Computed values

With r2SCAN+U, we obtain for Mn₃Cr₂Si₃O₁₂ garnet a bulk/shear modulus ratio of 2.16, a longitudinal wave velocity of 7.86 km s⁻¹, a transverse sound velocity of 4.21 km s⁻¹, an average sound speed v_avg of 4.70 km s⁻¹, a θ_Debye of 644 K and a lower limit of lattice thermal conductivity of 1.9 W/(m K).
Calculations on HfTi5In4 in P4/mmm with DFT-r2SCAN (remark: metallic, and in good metals electrons carry most of the heat) yield a bulk/shear modulus ratio of 1.61, a longitudinal wave velocity of 4.96 km s⁻¹, a transverse sound velocity of 2.89 km s⁻¹, an average sound speed v_avg of 3.21 km s⁻¹, a θ_Debye of 355 K and a lower limit of lattice thermal conductivity of 0.83 W/(m K).
Calculations on CoTe₆O₁₃ in P1̄, triclinic with r2SCAN+U yield a bulk/shear modulus ratio of 1.49, a longitudinal wave velocity of 3.91 km s⁻¹, a transverse sound velocity of 2.33 km s⁻¹, an average sound speed v_avg of 2.58 km s⁻¹, a θ_Debye of 315 K and a lower limit of lattice thermal conductivity of 0.81 W/(m K).
With DFT-r2SCAN, we obtain for YRuSi₂ in P2₁/m, monoclinic (remark: metallic, and in good metals electrons carry most of the heat) a bulk/shear modulus ratio of 2.15, a longitudinal wave velocity of 6.26 km s⁻¹, a transverse sound velocity of 3.35 km s⁻¹, an average sound speed v_avg of 3.74 km s⁻¹, a θ_Debye of 428 K and a lower limit of lattice thermal conductivity of 1.1 W/(m K).
Calculations on Cu₂ZrSn₂S₅ in C2/m, monoclinic with DFT-r2SCAN yield a bulk/shear modulus ratio of 1.53, a longitudinal wave velocity of 3.98 km s⁻¹, a transverse sound velocity of 2.35 km s⁻¹, an average sound speed v_avg of 2.61 km s⁻¹, a θ_Debye of 283 K and a lower limit of lattice thermal conductivity of 0.64 W/(m K).
Calculations on Fe₃Ni in Cmmm, orthorhombic with DFT-r2SCAN (remark: metallic, and in good metals electrons carry most of the heat) yield a bulk/shear modulus ratio of 3.46, a longitudinal wave velocity of 5.55 km s⁻¹, a transverse sound velocity of 2.53 km s⁻¹, an average sound speed v_avg of 2.86 km s⁻¹, a θ_Debye of 377 K and a lower limit of lattice thermal conductivity of 1.2 W/(m K).
Calculations on alpha-Y2Si2O7 in P-1 with DFT-r2SCAN yield a bulk/shear modulus ratio of 2.46, a longitudinal wave velocity of 6.96 km s⁻¹, a transverse sound velocity of 3.57 km s⁻¹, an average sound speed v_avg of 4.00 km s⁻¹, a θ_Debye of 521 K and a lower limit of lattice thermal conductivity of 1.5 W/(m K).
Calculations on W₄PCl₁₁ in P1, triclinic with r2SCAN+U+rVV10 yield a bulk/shear modulus ratio of 2.02, a longitudinal wave velocity of 2.42 km s⁻¹, a transverse sound velocity of 1.32 km s⁻¹, an average sound speed v_avg of 1.48 km s⁻¹, a θ_Debye of 150 K and a lower limit of lattice thermal conductivity of 0.33 W/(m K).